Calculated properties

According to r2SCAN+rVV10, pristine GaAs(110) after adsorption of 8.9 HF/nm² (simulation cell with a 1.35 nm² cross-section parallel to the surface) (remark: from a provisional projection) has a mean H-F ICOHP (added H bonded to 1 F) of -9.02 eV and a mean H-F bond order ICOBI (added H bonded to 1 F) of 0.63.